compound & space group & case & theory & result \\
\hline
ordered SrHf$_{0.5}$Zr$_{0.5}$N$_{2}$ & C2/m & - & DFT (PBEsol) & unit-cell parameter a 11.90 angstrom; b lattice parameter 3.334 angstrom; c-axis lattice parameter 5.775 angstrom; crystallographic density D$_{x}$ 7.362 g/cc; ⟨d$_{NN}$⟩ 2.335 angstrom; cell angle beta (conventional cell) 99.31 ° \\
MoTiS$_{3}$Se & P3m1 & +1.5% biaxial strain in the (0001) plane, other dimensions held & rev-vdW-DF2 & mean density of states in a window of roughly ±0.4 eV centred on E$_{F}$ 0.285 states/eV per atom; strain-induced change in total energy 5.443 meV atom⁻¹; ⟨σ$_{∥}$⟩ (tension positive) 3.194 GPa \\
GeSiO4 & C2 & +0.8% biaxial strain in the (001) plane & DFT (PBE) & effective mass of electrons 0.60 m_e \\
Al$_{2}$AgCo & P3m1 & - & DFT (PBEsol) & net magnetization 0.29 μB/atom \\